Computed values

Compound & Space group & Functional & Calculated smallest valence-to-conduction band separation at the same k-point [eV] & Calculated band gap including spin-orbit coupling [eV] & Separation of the spin-resolved valence band edges E$_{v}$↑ and E$_{v}$↓ [eV] & CBM splitting between the two spin channels [eV] & Quasiparticle renormalization factor Z at the VBM & Quasiparticle weight at the conduction band minimum \\
\hline
SrCrF$_{6}$ & No. 12 & GW (G0W0 from r2SCAN) & 3.24 & 3.23 & 1.99 & 1.39 & 0.71 & 0.70 \\